{"formula": "FeGe2", "sg": "I4/mcm", "xc": "optB86b-vdW", "cell volume per atom [Å³ per atom]": 14.1}